Q: What does r2SCAN+rVV10 give for a short-circuited Pt(001)/KNbO3(001)/Pt(001) capacitor with a tetragonal P4mm film (16 cation planes thick, ending in NbO2 below and KO above, fcc Pt strained to fit the film, abrupt single-domain model, polarized toward the top interface, at the interface that the polarization points toward) (remark: not checked against measurements)?
A: The areal density of contacts from the film's O to the electrode's Pt is 6.3 per nm², the shortest length of contacts from the film's O to the electrode's Pt is 2.22 Å, the mean length of contacts from the film's O to the electrode's Pt is 2.22 Å, the areal density of contacts from the film's K to the electrode's Pt is 31.7 per nm², the shortest length of contacts from the film's K to the electrode's Pt is 2.80 Å and the mean length of contacts from the film's K to the electrode's Pt is 3.50 Å.

Q: What does r2SCAN+rVV10 give for a shorted capacitor of tetragonal (P4mm) BaTiO3 (001) between Pt(001) electrodes (17 cation planes thick, ending in BaO, fcc Pt strained to fit the film, abrupt single-domain model, with Pb in place of all the outermost cations at its top interface, polarized toward the top interface, at the interface that the polarization points away from) (remark: not checked against measurements)?
A: The areal density of contacts from the film's O to the electrode's Pt is 6.4 per nm², the shortest length of contacts from the film's O to the electrode's Pt is 2.11 Å, the mean length of contacts from the film's O to the electrode's Pt is 2.11 Å, the areal density of contacts from the film's Ba to the electrode's Pt is 31.8 per nm², the shortest length of contacts from the film's Ba to the electrode's Pt is 2.89 Å and the mean length of contacts from the film's Ba to the electrode's Pt is 3.54 Å.